Simulation summary

According to PET-OMat-S+D3(BJ) (machine-learned potential), Sb4SeTe5 [Cm] (2 GPa) has an average volume per atom of 29 Å³/atom.
At the PET-OMat-S (machine-learned potential) level, Si5C3 [P-43m] (+3% biaxial strain in the (001) plane) shows an average volume per atom of 13 Å³/atom.
According to MACE-MPA-0 (machine-learned potential), Zr4AlN3 [P63/mmc] has an average volume per atom of 14 Å³/atom.
At the GFN1-xTB (tight binding) level, NbSi4C5 [I-4m2] (uniaxial [001] strain of +1%) shows an average volume per atom of 12 Å³/atom.